Computed values

* Cs₂KRbTe₂Se₄ (Cm): SCAN (remark: doubtful: it includes the strain energy of another functional's geometry) mixing energy relative to Cs₂KRbTe₆ and Cs₂KRbSe₆ in the Cm structure -54.95 meV per atom
* Cs₂KRbTe₄Se₂ (Cm): SCAN (remark: doubtful: it includes the strain energy of another functional's geometry) mixing energy relative to Cs₂KRbTe₆ and Cs₂KRbSe₆ in the Cm structure 50.04 meV per atom